Q: What does RPBE give for GB diffusion of Pt in the Σ5 (210)[001] symmetric tilt GB of fcc Cu (remark: the same calculation in r2SCAN missed its lab check)?
A: The energy of substitutional Pt relative to the lowest-energy Pt configuration there is 0.00 eV, the energy of the Pt_Cu–V_Cu pair relative to the most stable Pt state there is 0.38 eV and the relative energy of the Pt interstitial or interstitialcy, referenced to the most stable Pt state there is 0.26 eV.